{"compound": "hexagonal Gd1 Pt4 Sn2 Y1", "space_group": "P-6m2, No. 187", "method": "DFT (r2SCAN)", "atomic volume [Å³/atom]": 20}
{"compound": "monoclinic Bi1 Cs3 Se6 Tm2", "space_group": "C2/m, No. 12", "method": "r²SCAN+rVV10", "atomic volume [Å³/atom]": 32}
{"compound": "orthorhombic Au1 Cu2 Mg1", "space_group": "Pmmn, No. 59", "method": "DFT (r2SCAN)", "atomic volume [Å³/atom]": 14}
{"compound": "Pb2AsAt", "space_group": "R-3m", "method": "r²SCAN+rVV10", "atomic volume [Å³/atom]": 33}